Calculated properties

We ran harmonic transition-state theory on r2SCAN+rVV10//rev-vdW-DF2 on C–H bond scission in C5H6* to give C5H5* and H* on Ru(101̄1) (remark: the same calculation in rev-vdW-DF2 missed its lab check on barriers) and found that its log₁₀ of the forward rate constant k_f (s⁻¹) at 200 °C is 10.8, its log₁₀ of the forward rate constant k_f (s⁻¹) at 300 °C is 11.3, its log₁₀ of the forward rate constant k_f (s⁻¹) at 400 °C is 11.6, its log₁₀(k_−1/s⁻¹), reverse step, per site with θ = 1 for each reacting adsorbate, T = 300 °C is 4.0 and its log10 of the reaction probability per gas-surface collision at 300 °C is 0.0.
We ran r2SCAN ΔSCF on r2SCAN+rVV10 geometries on a surface Ga atom (bonded to 4 O, and to O of the adsorbate; 2.3 Å below the adsorbate-free surface's top heavy atom) beside intact adsorbed MeOH on amorphous InGaZnO4 with 6.9 OH per nm² (coverage 0.86 per nm²) (remark: its lab check passed, but had no case like this; one small patch, and a learned potential made the glass; the surface is metastable, as it has a lower form; its calibration, in a metal, may not carry over; at best metastable, as a reacted form is lower) and found that its Ga 2p3/2 core-level binding energy (CLBE, from the surface's pre-adsorption vacuum level, aligned to one measured peak) is 1122.27 eV.
We ran HSE06 ΔSCF on r2SCAN+rVV10 geometries on a C atom (in a molecule with no bond to the surface; bonded to H and 2 N; C-N 1.32 to 1.34 Å) of intact adsorbed 1,2,4-triazole on SiO₂ (amorphous, Si-CH₃ coverage 4.1 nm⁻²) (coverage 0.69 per nm²) (remark: not checked against measurements; one small patch, and a learned potential made the glass) and found that its core-level C 1s binding-energy shift (relative to C bonded to H and 2 N in gaseous triazole, 1.32 and 1.34 Å from its heavy neighbours) is -1.75 eV.
We ran DFT-HSE06 on a Si vacancy next to a Cl interstitial in diamond cubic silicon (Fd3̄m, cubic) (in its lowest form at each charge) and found that its minimum eigenvalue of the elastic dipole tensor P(q = +2), electron chemical potential at the VBM (positive for a defect that expands the host) is 4.2 eV, its intermediate principal value of the force dipole tensor (elastic dipole, positive for dilation of the crystal) in the +2 charge state, E_F at the valence band top is 7.8 eV and its largest principal value of the elastic dipole tensor in charge state +2 with the Fermi level at the VBM (positive for lattice expansion) is 8.2 eV.